Formula  Space group  Case  Functional  Result
NbWAl₂Rh₂  Imm2  -  HSE06  computed band gap 0.00 eV
KSbI₄  C2/m  -  DD-r2SCANH  computed band gap 2.50 eV
Hf₄C₂AsS  P6̄m2  +1% uniaxial deformation along [0001]  PBEsol  V/N 15.0 A^3/atom
BaCaSbH  P63mc  -  MACE-MPA-0 (machine-learned potential)  V/N 32.9 A^3/atom
WTe₃  Cmcm  -  vdW-DF-cx  computed band gap 0.00 eV
VNi2Al  Fm-3m  -  LDA (VWN)  density of states within about 0.2 eV of the Fermi energy 0.978 states/eV per atom; mean Fermi speed 2.291 10⁵ m/s
Fe₂Rh₈Zn₂SnPb₃  I4/mmm  +1.6% uniaxial deformation along [001]  PBEsol+DMFT  computed band gap 0.00 eV
K₂BaMnV₂O₈  P3̄m1  +2% biaxial strain in (112̄0), no Poisson relaxation  HSE06  maximum site-projected spin moment 4.565 μB